crystal, symmetry, case, functional, remark, hole mass (harmonic mean over directions) [m_e]
orthorhombic barium metaplumbate, -, [100] axis strained uniaxially by +1%, DFT (r2SCAN), doubtful: two programs disagree under PBEsol, 0.629
matlockite-type SrFBr, P4/nmm, [110] axis strained uniaxially by -2%, PBE+D3(BJ), doubtful, 1.511